DFT results

HSE06 hybrid DFT gives Pt$_{2}$PdF$_{9}$ (P321) (remark: doubtful: the run may have ended in a false, metastable or unconverged electronic or spin state) a DOS within ~0.4 eV of E$_{F}$ of 0.338 states/eV per atom.
GAM predicts that a neutral Ba vacancy in Ba2LuBiO6 (Fm-3m) (30-atom cell) has a computed ε(lowest unoccupied) − ε(highest occupied) of 0.000 eV.
r2SCAN meta-GGA predicts that ordered InAs$_{0.75}$Sb$_{0.25}$ (P1) has an a of 6.227 Å, a unit-cell parameter b of 7.607 Å and a c-axis length of 11.65 Å.
r2SCAN meta-GGA gives Pd$_{5}$Sn (R32) a V/N of 15.6 Å^3/atom.